Computed values

| Crystal | Case | Functional | TS distance between the S and In atoms that become bonded [angstrom] | TS distance between the H and As atoms that become bonded [angstrom] | TS bond length of the S–H bond that is cleaved [angstrom] | Minimum possible magnitude of the imaginary frequency at the saddle point [cm-1] |
|---|---|---|---|---|---|---|
| clean β2(2×4) reconstruction of InAs(001) | reaction H2S(g) → SH* + H* (dissociative adsorption; SH goes to the In atom and H to the As atom) at a threefold atom at the trench's edge and the dimer atom that it bears (bare In and bare As), slab model with a 2.96 nm² lateral cell | r2SCAN+rVV10 | 2.61 | 1.74 | 1.80 | 728 |